DFT results

Calculations on tetragonal RbCrF₃ perovskite with DFT-r2SCAN yield a mass density of 4.23 g/cm³ and a cohesive energy of 4.26 eV atom⁻¹.
With DFT-HSE06, we obtain for Cu₂S [P4/nmm, #129] a calculated minimum direct band gap of 1.25 eV. Experiment gives Cu2S (γ) a smallest direct gap of 1.83 eV (film, 300 K, transmission and reflection).
With DFT-PBE, we obtain for AlCr₂O₅ [C2/c, #15] a net magnetic moment μ of 0.00 μ_B/atom.
With r²SCAN+rVV10, we obtain for Hf(SeO₃)₂ [C2/m, #12] a ΔH_f of -1.82 eV atom⁻¹.
With DFT-r2SCAN, we obtain for SrAuF [P4/nmm, #129] a net magnetic moment μ of 0.00 μ_B/atom.
Calculations on ReO₃ [P3̄1c, #163] with DFT-PBE yield a mass density of 8.02 g/cm³, a formation energy with respect to competing phases of 91 meV per atom, a cohesive energy of 5.88 eV atom⁻¹ and a density of states at the Fermi level of 0.28 per eV per atom. As measured, ReO3 (D0_9, Pm-3m) has a density of 7.38 g/cm³.
With DFT-PBE, we obtain for TbRhSn₂ [Cmcm, #63] a cell volume per atom of 22.2 A^3/atom.
With DFT-r2SCAN, we obtain for BaV₃S₆I₂ [P321, #150] a ΔH_f of -1.27 eV atom⁻¹.